DFT results

Fe5Mn in Amm2
functional: DFT-r2SCAN
site moments (Mn): 3.54 μB

Ga2CuCaBa2F14 in C2/c
functional: r2SCAN+U
site moments (Cu): 0.81 μB

CmSbBr6 in C2
functional: r2SCAN+rVV10
site moments (Cm): 6.74 μB

UPaLi2N4 in I-4m2
functional: DFT-r2SCAN
site moments (U): 0.92 μB